Simulation summary

Sc6GeAs2Te3 [P-1], neutral germanium antisite on the scandium site (Ge(Sc)) (next to 2 As, 1 Ge and 3 Te), 36-atom cell / r2SCAN meta-GGA / mean outward shift of the defect site's first shell of neighbours 0.019 Å / largest shift of a host atom 0.059 Å
In2PAs [Pmm2], neutral indium monovacancy (V(In)) (site 2 of 5), 32-atom cell / r2SCAN meta-GGA / mean outward shift of the defect site's first shell of neighbours -0.114 Å / largest shift of a host atom 0.129 Å
ZrIn2Ga [P4/mmm], neutral indium antisite on the gallium site (In(Ga)), 32-atom cell / r2SCAN meta-GGA / mean outward shift of the defect site's first shell of neighbours 0.042 Å / largest shift of a host atom 0.088 Å
MgSc5Pt4 [P4/mmm], neutral magnesium monovacancy (V(Mg)), 40-atom cell / r2SCAN meta-GGA / mean outward shift of the defect site's first shell of neighbours -0.036 Å / largest shift of a host atom 0.521 Å
In3BiTe4 [I4/mmm], neutral bismuth antisite on the tellurium site (Bi(Te)) (next to 1 Bi and 5 In), 32-atom cell / r2SCAN meta-GGA / mean outward shift of the defect site's first shell of neighbours -0.026 Å / largest shift of a host atom 0.121 Å
HfNb2WN2 [P4mm], neutral hafnium monovacancy (V(Hf)), 24-atom cell / r2SCAN meta-GGA / mean outward shift of the defect site's first shell of neighbours 0.047 Å / largest shift of a host atom 0.212 Å
Mg2CuTeO6 [P1], neutral magnesium monovacancy (V(Mg)) (5-fold site), 30-atom cell / r2SCAN meta-GGA / mean outward shift of the defect site's first shell of neighbours 0.123 Å / largest shift of a host atom 0.249 Å
LaZn5Ga7 [C2], neutral zinc monovacancy (V(Zn)) (next to 7 Ga and 3 Zn), 26-atom cell / r2SCAN meta-GGA / mean outward shift of the defect site's first shell of neighbours -0.134 Å / largest shift of a host atom 0.242 Å
RuFeTe4 [P2/m], neutral tellurium monovacancy (V(Te)) (4-fold site), 24-atom cell / r2SCAN meta-GGA / mean outward shift of the defect site's first shell of neighbours -0.012 Å / largest shift of a host atom 0.287 Å
Cu2PtC6N8H6 [P-3m1], neutral copper monovacancy (V(Cu)), 69-atom cell / r²SCAN+D3(BJ) / mean outward shift of the defect site's first shell of neighbours 0.117 Å / largest shift of a host atom 0.828 Å
Ba2AgIn7 [P-4m2], neutral indium monovacancy (V(In)) (site 1 of 5), 30-atom cell / r2SCAN meta-GGA / mean outward shift of the defect site's first shell of neighbours -0.459 Å / largest shift of a host atom 0.481 Å
Ba2ZrTiO6 [Fm-3m], neutral zirconium antisite on the barium site (Zr(Ba)), 30-atom cell / r2SCAN meta-GGA / mean outward shift of the defect site's first shell of neighbours -0.127 Å / largest shift of a host atom 1.002 Å
Zr2Ta3Ir [P63/mmc], neutral zirconium monovacancy (V(Zr)), 36-atom cell / r2SCAN meta-GGA / mean outward shift of the defect site's first shell of neighbours -0.002 Å / largest shift of a host atom 0.045 Å
Hf3ZrTiN5 [R3m], neutral Zr vacancy, 40-atom cell / r2SCAN meta-GGA / mean outward shift of the defect site's first shell of neighbours 0.065 Å / largest shift of a host atom 0.085 Å
InGa3Al4As8 [C2], neutral aluminum antisite on the gallium site (Al(Ga)) (site 1 of 2), 32-atom cell / r2SCAN meta-GGA / mean outward shift of the defect site's first shell of neighbours -0.004 Å / largest shift of a host atom 0.007 Å
CsSrN9 [C2/c], neutral N vacancy (site 3 of 5), 44-atom cell / r2SCAN meta-GGA / mean outward shift of the defect site's first shell of neighbours -0.730 Å / largest shift of a host atom 0.933 Å